{"compound": "the product complex of the gas-phase protolysis Rh(CH2CHCHCH2)Cp + HCl → Rh(CH2CHCHCH2)Cl + CpH", "system": "singlet", "method": "ωB97M-V//ωB97X-D3(BJ)", "remark": "not checked against measurements", "enthalpy at 298 K relative to the separated reactants [kJ/mol]": -3.4}
{"compound": "amorphous In-Ga-Zn oxide (In:Ga:Zn = 4:1:1)", "system": "O atom (bonded to 3 In; 3.16 Å from the defect) at an O vacancy holding one H (charge +1; as H on metal; the missing O was bonded to 4 In; nearest metals In at 2.1 Å, In at 2.2 Å, In at 2.3 Å, In at 2.8 Å and In at 3.8 Å)", "method": "r2SCAN", "remark": "such values missed their lab check; a learned potential made the glass", "quadrupole coupling C_Q of ¹⁷O [MHz]": 5.26, "field-gradient asymmetry η": 0.32}
{"compound": "clean NiSi(010) slab (Miller indices referred to the Pnma cell with b shortest)", "system": "surface Si atom (bonded to 4 Ni and Si, and to C of the adsorbate; 0.1 Å above the adsorbate-free surface's top heavy atom) beside intact adsorbed Cr(CO)6, adsorption density 0.89 nm⁻²", "method": "r²SCAN on r²SCAN+rVV10 geometries", "remark": "the thin slab distorts; the surface is metastable, as it has a lower form; at best metastable, as a reacted form is lower", "Bader charge of Si (ground state) [e]": 0.99, "Bader charge of Si (with the core hole, counting its charge) [e]": 0.12}
{"compound": "CH3CH(CH3)OH* dissociation to CH3CH(CH2)OH* and H* on Rh(111) with 1.9 preadsorbed methylcyclopentadienyl groups per nm²", "system": "surface cell area 1.57 nm²", "method": "rev-vdW-DF2", "remark": "this method missed its lab check on clean surfaces' barriers; any barrier to entering the layer is left out", "energy of the transition state relative to the gas-phase reactant [eV]": 0.03}
{"compound": "In-Ga-Zn oxide (amorphous, 3:2:1 metal atomic ratio)", "system": "Ga atom (bonded to 5 O; to 4 O without the defect; 2.33 Å from the defect) at interstitial H (charge -1; as a hydroxyl; nearest metals Ga at 2.3 Å, Ga at 2.5 Å, In at 2.6 Å, In at 3.1 Å and In at 3.2 Å)", "method": "LAK on r²SCAN geometries", "remark": "such values missed their lab check; a learned potential made the glass; metals trap two of the electrons, and in HSE06 such forms are almost never as stable as charge +1; includes a lasting rearrangement of the glass", "quadrupole coupling C_Q of ⁷¹Ga [MHz]": -11.3}
{"compound": "alpha-Al2O3", "space_group": "R-3c", "system": "Y on Al's site next to a vacancy of Al, charge 0, spin 1/2, about C1 symmetry, nucleus: Al with 6 O at 1.86 to 1.97 Å, part of the defect, 3.64 Å from the atom with the most spin", "method": "DD-PBE0 on HSE06 geometries", "remark": "a lower, rearranged state exists; the isotropic part lacks core polarization", "isotropic ²⁷Al hyperfine coupling a [MHz]": -0.40, "axial ²⁷Al hyperfine coupling b (A∥ = a + 2b) [MHz]": 0.40}
{"compound": "gaseous CuF(hfac)", "system": "name: fluoro(hexafluoroacetylacetonato)copper", "method": "binary-encounter-Bethe (BEB) theory on Hartree-Fock orbitals with an ωB97M-V threshold", "remark": "not checked against measurements", "peak total electron-impact ionization cross section [Å²]": 17.5, "electron energy at the peak of the ionization cross section [eV]": 121}
{"compound": "4H-SiC", "space_group": "P63mc", "system": "Rh on C's site, 4H polytype, quasi-cubic (k) C site, charge -1, Rh relaxed off the site, no free-carrier scattering, 1e20 defects/cm³", "method": "r²SCAN + T-matrix and Boltzmann transport", "remark": "this method missed its lab check on dopants that give free carriers; the defect's scattering is probably a little low", "mean phonon-defect scattering rate from the force-constant change alone (2 THz) [ns⁻¹]": 0.18, "mean phonon-defect scattering rate from the force-constant change alone (3 THz) [ns⁻¹]": 1.0, "mean phonon-defect scattering rate from the force-constant change alone (4 THz) [ns⁻¹]": 3.9, "mean phonon-defect scattering rate from the force-constant change alone (6 THz) [ns⁻¹]": 36, "mean phonon-defect scattering rate from the force-constant change alone (8 THz) [ns⁻¹]": 140, "mean phonon-defect scattering rate from the force-constant change alone (12 THz) [ns⁻¹]": 110}
{"compound": "gas-phase dissociative ionization e⁻ + W(C2Me2)(CO)5 → W(C2Me2)(CO)4⁺ + CO + 2 e⁻", "system": "C2Me2: 2-butyne", "method": "B2GP-PLYP-D3(BJ)//ωB97X-D3(BJ)", "remark": "not checked against measurements", "thermochemical threshold energy at 0 K [eV]": 8.35}
{"compound": "amorphous SiO2 with 4.1 F per nm²", "system": "etch step (*O)2SiF2 + CF3(g) → (*O)SiF2• + *OCF3 (CF3• breaking the Si-O back bond, from the O side), at a site with one Si that starts bonded to F at 1.56, F at 1.58, O at 1.60 and O at 1.61 Å, whose 1.61 Å bond breaks, 1.45 nm² cell", "method": "RPBE//r²SCAN+rVV10", "remark": "not checked against measurements; one patch of a glass that a learned potential made; one site of one small amorphous model; the surface is metastable, as it has a lower form", "adsorption energy before reaction (negative if bound) [eV]": 0.38, "reaction energy (from the separated reactants to the product) [eV]": 2.29, "reaction energy (from the separated reactants to the product, at the best site found) [eV]": 1.78}
{"compound": "hydroxylated wurtzite ZnO(0001), with 5.6 bridging OH per nm²", "system": "band of the Hf-O stretch of O bonded to Hf and Zn (one mode per cell) at the reacting site after the step O-H* + HfCl4 → O-HfCl3* + HCl, 1.1 nm² cell", "method": "r²SCAN+rVV10", "remark": "not checked against measurements; the slab has an unscreened polarization field; the product may have lower forms", "infrared intensity (per cell, field normal to the surface) [km/mol]": 72}
{"compound": "OH-terminated amorphous InGaZnO4 (6.9 OH nm⁻²)", "system": "gain peak (mostly the O-H stretch of OH bonded to Al and In) in the infrared difference spectrum (after less before, reacting groups only, field normal to the surface, 20 cm-1 line width) of the step O-H* + O-AlCl2* → (O)2AlCl* + HCl (earlier: AlCl3 monomer binds at O-H and loses Cl as HCl), cell area 1.2 nm²", "method": "r²SCAN+rVV10", "remark": "such values missed their lab check in r2SCAN+rVV10; one small patch, and a learned potential made the glass; other bonds also changed, which the equation doesn't show; the product may have lower forms", "harmonic wavenumber [cm-1]": 3831}
{"compound": "copper (Cu)", "space_group": "Fm-3m, No. 225", "system": "(100) cleavage through a layer of substitutional Ru on Cu sites, Γ_Ru = 3.92 nm⁻² (1 per 4 primitive 2D cells), cell charge q = 0, cleaved between atomic planes spaced by 1.79 Å", "method": "RPBE on rescaled r²SCAN geometries", "remark": "not checked against measurements; may be of another magnetic state", "change in the rigid work of separation per Ru atom (from the pure crystal's) [eV]": 0.69, "peak traction (in rigid separation, estimated at r2SCAN's peak opening) [GPa]": 21.1, "relative change in the peak traction (from the pure crystal's, estimated at r2SCAN's peak opening) [%]": 15.6}
{"compound": "NH-terminated TiN(111) (1 ML of NH on the sites of the next N layer)", "system": "surface N atom (bonded to H and 3 Ti, and to Al of the adsorbate; 0.2 Å above the adsorbate-free surface's top heavy atom) beside the adsorbed product of the step N-H* + AlMe3 → N-AlMe2* + CH4, adsorption density 1.08 nm⁻²", "method": "r²SCAN on r²SCAN+rVV10 geometries", "remark": "an idealized termination; the product may have lower forms", "Bader charge of N (ground state) [e]": -1.69, "Bader charge of N (with the core hole, counting its charge) [e]": -1.46}
{"compound": "pristine (111) facet of Al", "system": "ordered monolayer of the thiol C18H38S (R-SH → RS* + ½ H2, R = octadecyl), molecular coverage 3.63 nm⁻², 1 per periodic cell", "method": "optB88-vdW on rev-vdW-DF2 geometries", "remark": "this kind of calculation missed its lab check; such changes were mostly too negative; noisy by about 0.05 eV; a thicker slab binds a little more weakly", "change in work function on coating [eV]": -0.82}
{"compound": "GaAs (F-43m) at a substitutional Al doping level of 6.9×10²⁰ cm⁻³ (Ga-site dopant fraction x = 3.12%)", "system": "periodic charge-neutral doping, pristine r2SCAN lattice constants, SOC not included", "method": "TASK on r²SCAN geometries", "remark": "not checked against measurements", "dopant scattering potential for electrons (rms matrix element times cell volume, between states 0.96 Å⁻¹ apart and 0.42 eV from the band edge) [eV Å³]": 37}